Simulation summary

Compound; Case; Method; Remark; Shortest bond length O-In [Å]; Longest bond length O-In [Å]; Bond length O-C (to the adsorbate) [Å]
(111)-oriented bixbyite In2O3 with a bare surface; "surface O atom (bonded to 3 In, and to C of the adsorbate; 0.1 Å above the adsorbate-free surface's top heavy atom) beside intact adsorbed acetylacetone (enol), surface coverage 0.56 nm⁻²"; r2SCAN+rVV10; at best metastable, as a reacted form is lower; 2.25; 2.43; 1.44